Calculated properties

Crystal  Space group  System  Functional  Remark  Result
CsKBr2  R-3m  (11-20) surface, 7.4 Å film  WC  -  electron affinity 1.69 eV
3R-TaS2  -  two-dimensional crystal, 1 layer  PBE+D3(BJ)  -  cleavage energy 0.54 J/m2
PdAu7 intermetallic  Fm-3m  -  DFT-PBEsol  -  bulk modulus 180 GPa
Fe3Co2Ni3 intermetallic  Pm  -  DFT-PBE  -  magnetic moment 1.55 μB/atom
NiIn2 intermetallic  I4/mcm  (101) face, 6.3 Å film  DFT-PBEsol  doubtful: it includes the strain energy of another functional's geometry  surface energy 1.04 J/m2
iron selenide FeSe  P63mc  (10-10) face, 6.8 Å film  DFT-PBE  not the ground state  mean distance to the nearest neighbour 2.322 Å; distance between the film's outermost nuclei 3.251 Å; shortest distance between two atoms 2.322 Å
titanium silicide TiSi  Cmmm  (010) face, 12.3 Å film  DFT-r2SCAN  -  surface energy 1.19 J/m2
Al3GaTe2Se2  C2  -  DFT (LDA)  doubtful: it includes the strain energy of another functional's geometry  formation energy -0.25 eV/atom
PdRu3 intermetallic  Pm-3m  (111) face, 13.1 Å film  MACE-MPA-0 (machine-learned potential)  -  surface energy 1.92 J/m2
AuAg intermetallic  R-3m  (10-10) face, 5.1 Å film  EAM (force field)  -  surface energy 1.05 J/m2
MoBaP2O8  C2/m  -  DFT-PBE  doubtful: it includes the strain energy of another functional's geometry  formation energy -2.36 eV/atom
Ge3C  P-4m2  -  PET-OMat-S (machine-learned potential)  -  energy of mixing from C and Ge in the Fd-3m structure 507.8 meV/atom
inverse perovskite BaLiF3  -  neutral F_i, 40-atom cell, from the pure elements  DFT-r2SCAN  -  formation energy 1.56 eV
gallium aluminum nitride GaAl3N4  Pmn21  (100) face, 6.3 Å film  PBE0@PBE  -  ionization potential 7.14 eV
zinc-blende SnGe (110)  -  4.3 Å film, hydrogen-capped  DFT-PBEsol  -  surface energy relative to the bulk and H2 molecules 0.410 J/m²
BN  P-6m2  sheet, 5 layers  rev-vdW-DF2  -  cleavage energy 0.38 J/m2
Co3IrGa12  Amm2  -  MACE-MPA-0 (machine-learned potential)  -  transverse speed of sound in a polycrystal 2.579 km/s; elastic Debye temperature 338.0 K
HfC  -  (110) film, about 10 Å thick, with Nb for the outermost Hf  DFT-PBEsol  -  density of states within about 0.2 eV of the Fermi level 0.506 states/eV per atom
antifluorite Ir2P (111)  -  9.7 Å film  r2SCAN+rVV10  doubtful: it includes the strain energy of another functional's geometry  surface energy 2.36 J/m2
FeCo2 intermetallic  P-6m2  (11-20) face, 3.7 Å film  DFT-PBEsol  -  density of states within about 0.2 eV of the Fermi level 1.084 states/eV per atom; spin polarisation near the Fermi level -59.61 %; largest spin moment on one atom 2.868 μB
hexagonal NbB2  -  neutral B_i, 24-atom cell, Nb-rich  MACE-MPA-0 (machine-learned potential)  -  formation energy 6.38 eV
hexagonal Ag2O (11-20)  -  7.7 Å film  DFT-r2SCAN  -  mean distance to the nearest neighbour 2.261 Å; distance between the film's outermost nuclei 6.428 Å; shortest distance between two atoms 2.225 Å
CdO  Fm-3m  (001) surface, 14.1 Å film  DFT-r2SCAN  -  ionization potential 4.98 eV
Bi3SbSeSTe4  -  neutral Sb_Bi (next to 1 Se and 5 Te) in a sheet, 20-atom cell  DFT-HSE06  doubtful  ionization potential 5.48 eV